First-principles data

PET-OMat-S+D3(BJ) (machine-learned potential) predicts that ordered AlP0.5As0.25Sb0.25 (Amm2) ((001) in-plane biaxial strain of -1.5%) has a mean κ_lat (T = 300 K) of 24.87 W/mK and a κl,avg (300 K, no isotope scattering) of 25.15 W/mK.